Simulation summary

HSE06 hybrid DFT run on Tl₂BaSn₂Te₄ in C2/m finished: computed bandgap = 0.7 eV
r2SCAN meta-GGA run on Ca₃PBr₃ in Pm-3m, -1.5% strain along the [001] axis, no transverse cell relaxation finished: ε(0) = 10
r²SCAN+SOC run on TiNbMoCu in F-43m, under biaxial strain of -0.5% in the (001) plane finished: cell volume per atom = 15 Å3/atom
r²SCAN+D3(BJ) run on Ag₃PdAl₃ in I4mm finished: average DOS within approximately ±0.4 eV of the Fermi level = 0.259 states/eV per atom